| Formula | Symmetry | Functional | Remark | Result |
|---|---|---|---|---|
| AcCoTcO₆ | P312, trigonal | r2SCAN+U | - | O quadrupolar coupling constant CQ (absolute value) 2.19 MHz; highest NQR transition frequency for O 0.640 MHz |
| Ba₄Si₃Br₂ | P2₁/c, monoclinic | r2SCAN+rVV10 | - | bulk modulus B 34 GPa |
| Cs₃MnZr₇Cl₂₀ | R3̄c, rhombohedral | r2SCAN+rVV10 | - | in-plane (ab) hole effective mass 3.3 mₑ; m*h,∥c 2.6 mₑ |
| Ti₃Cu₃N | Fd3̄m, cubic | r²SCAN | - | spontaneous magnetization 0.081 T; spin polarization at EF 33 % |
| Y4GaTe3 | Cmmm | r2SCAN+rVV10 | - | ε″ (interband, 0.5 eV) 10; ε″ (interband, 0.75 eV) 10; ε″ (interband, 1 eV) 17; ε″ (interband, 1.25 eV) 14; ε″ (interband, 1.5 eV) 11; ε″ (interband, 2 eV) 7.1 |
| Sr2Pt2O7 | Fd-3m | r²SCAN | - | Pt atomic magnetic moment μ(Pt) 0.28 μB |
| Mg₃Ga₃Sn | Cmmm, orthorhombic | r²SCAN | - | hyperbolic bandwidth 0.00 eV; average interband ε₂ between 800 and 2500 nm 95 |
| ZnInGaSe₂S₂ | P1, triclinic | r²SCAN | - | theoretical direct gap Eg^dir 2.03 eV |
| Pd₄Al₃Ge | R3, rhombohedral | r²SCAN | - | real permittivity ε′ at 633 nm 3.0; dielectric loss factor ε″ at 633 nm wavelength 29 |
| Rb₂AgPu₃O₁₂ | R3̄m, rhombohedral | HSE06 | - | theoretical direct gap Eg^dir 2.23 eV |
| Y₂IrCu₃Ga₄ | P4̄m2, tetragonal | r²SCAN | - | number of electrons in occupied 4d states per Y atom 2.0; band center ε_4d − EF of occupied Y states -2.52 eV; number of electrons in occupied 5d states per Ir atom 8.1; band center ε_5d − EF of occupied Ir states -2.82 eV; number of electrons in occupied 3d states per Cu atom 9.7; band center ε_3d − EF of occupied Cu states -3.56 eV |
| K3Tm2YSe6 | C2/m | HSE06 | 4f levels left out | theoretical band-gap energy 2.8 eV |